{"compound": "Cr3S4", "space_group": "#227", "method": "DFT-r2SCAN", "mean Bader basin volume (Cr) [Å³]": 11.1, "mean Bader basin volume (S) [Å³]": 23.5}
{"compound": "Ca3Ga3Ge3O14", "space_group": "#150", "method": "DFT-r2SCAN", "mean Bader basin volume (Ca) [Å³]": 12.4, "mean Bader basin volume (Ga) [Å³]": 7.9, "mean Bader basin volume (Ge) [Å³]": 7.5, "mean Bader basin volume (O) [Å³]": 14.4}
{"compound": "Rb2HgCdCl6", "space_group": "I4/m", "method": "r2SCAN+rVV10", "mean Bader basin volume (Rb) [Å³]": 28.5, "mean Bader basin volume (Hg) [Å³]": 19.3, "mean Bader basin volume (Cd) [Å³]": 15.5, "mean Bader basin volume (Cl) [Å³]": 30.9}
{"compound": "Bi2MgRuO6", "space_group": "#14", "method": "DFT-r2SCAN", "mean Bader basin volume (Bi) [Å³]": 17.2, "mean Bader basin volume (Mg) [Å³]": 4.7, "mean Bader basin volume (Ru) [Å³]": 10.6, "mean Bader basin volume (O) [Å³]": 12.4}
{"compound": "Ba2NiGa7", "space_group": "#115", "method": "DFT-r2SCAN", "mean Bader basin volume (Ba) [Å³]": 25.7, "mean Bader basin volume (Ni) [Å³]": 18.2, "mean Bader basin volume (Ga) [Å³]": 20.8}
{"compound": "Na2BiSbS4", "space_group": "#10", "method": "DFT-r2SCAN", "mean Bader basin volume (Na) [Å³]": 9.5, "mean Bader basin volume (Bi) [Å³]": 21.5, "mean Bader basin volume (Sb) [Å³]": 20.3, "mean Bader basin volume (S) [Å³]": 31.5}
{"compound": "ZrSn3", "space_group": "Cmcm", "method": "DFT-r2SCAN", "mean Bader basin volume (Zr) [Å³]": 17.3, "mean Bader basin volume (Sn) [Å³]": 26.6}
{"compound": "SrRh4Sn2", "space_group": "#136", "method": "DFT-r2SCAN", "mean Bader basin volume (Sr) [Å³]": 18.1, "mean Bader basin volume (Rh) [Å³]": 18.9, "mean Bader basin volume (Sn) [Å³]": 20.1}